* AgAlTe2 (space group I-42d): PW91 ΔE_f -0.35 eV/atom
* LiNbO3-type lithium tantalate: MACE-MPA-0+D3(BJ) (machine-learned potential) ΔE_f -2.93 eV/atom [measured: formation enthalpy = -1419.2 kJ/mol (hexagonal, 298 K)]
* ordered Cd₀.₇₅Zn₀.₂₅Te₀.₂₅Se₀.₇₅ (space group Amm2): DFT-PBEsol ΔE_f -0.52 eV/atom
* ZrTiSi2 (space group Pmn21): PET-OMat-S (machine-learned potential) ΔE_f -0.84 eV/atom
* MoSSe (space group P-3m1): PET-OMat-S (machine-learned potential) (remark: doubtful: it includes the strain energy of another functional's geometry) ΔE_f -0.75 eV/atom
* In3Se2S (space group Cm): PBE+D3(BJ) ΔE_f -0.52 eV/atom
* ordered Ta₀.₅Nb₀.₅WS₄ (space group Pmm2): PET-OMat-S (machine-learned potential) (remark: doubtful: it includes the strain energy of another functional's geometry) ΔE_f -0.90 eV/atom
* ordered MgIn₂Sb₀.₅As₀.₅ (space group Cc): DFT-PBE (remark: doubtful: it includes the strain energy of another functional's geometry) ΔE_f -0.08 eV/atom